Formula, Space group, Functional, Result
Hf2MnZn6, "P-3m1, No. 164", r²SCAN, C11 184 GPa; C12 70.6 GPa; C13 88.9 GPa; C33 141 GPa; C44 50.7 GPa; C14 21.8 GPa
CaBe(PO4)F, P21/c, r²SCAN, energy separation ΔE to the next valence band 0.00 eV